Q: What does r2SCAN on HSE06 geometries give for a tantalum dopant on a gallium site in wurtzite GaN (P63mc) (charge +1, spin 1/2, about Cs symmetry, nucleus: Ga with 4 N at 1.93 to 1.97 Å, 3.19 Å from the atom with the most spin) (remark: the isotropic part lacks core polarization; in a test radical the isotropic part was over 25% off the all-electron value)?
A: The gallium-69 contact hyperfine constant is 211 MHz and the ⁶⁹Ga anisotropic hyperfine parameter b (A∥ = a + 2b) is 4.61 MHz.